Simulation summary

Q: What does DFT-HSE06 give for HfSn$_2$O$_6$ (P4$_2$/mnm, no. 136)?
A: The enthalpy of formation is -2.3 eV atom⁻¹.

Q: What does DFT-r2SCAN give for Ca$_7$WO$_7$ (P4/nmm, no. 129)?
A: The enthalpy of formation is -2.9 eV atom⁻¹.

Q: What does BEEF-vdW give for C54 titanium digermanide?
A: The enthalpy of formation is -0.4 eV atom⁻¹.

Task: estimate the DFT-HSE06 result for W9O25 (P2/m).
Answer: enthalpy of formation -2.1 eV atom⁻¹

Task: estimate the DFT-r2SCAN result for ordered AlAs$_{0.25}$P$_{0.75}$ (Pmn2$_1$, no. 31).
Answer: enthalpy of formation -0.7 eV atom⁻¹

Q: What does r2SCAN0 give for Ba$_7$Ca$_8$GeO$_{16}$ (Pmn2$_1$, no. 31)?
A: The enthalpy of formation is -2.8 eV atom⁻¹.

Task: estimate the DFT-r2SCAN result for YInAs (P4/nmm, no. 129).
Answer: enthalpy of formation -1.0 eV atom⁻¹

Q: What does DFT-r2SCAN give for GdMgAlO4 (Pnma)?
A: The enthalpy of formation is -3.3 eV atom⁻¹.

Task: estimate the DFT-r2SCAN result for Zr$_3$Ge$_2$AsSeS$_2$ (P$\bar{4}$m2, no. 115).
Answer: enthalpy of formation -1.3 eV atom⁻¹

Q: What does DFT-r2SCAN give for YRh$_2$Si$_2$ (I4/mmm, no. 139)?
A: The enthalpy of formation is -1.2 eV atom⁻¹.

Task: estimate the DFT-HSE06 result for ZrC$_{53}$ (F$\bar{4}$3m, no. 216).
Answer: enthalpy of formation 0.3 eV atom⁻¹

Task: estimate the r2SCAN+U result for Ni$_5$Nb$_3$O$_{12}$ (R3, no. 146).
Answer: enthalpy of formation -2.1 eV atom⁻¹